Computed values

We ran r2SCAN meta-GGA on Zr3C (space group R-3m) and found that its formation energy is -0.47 eV per atom.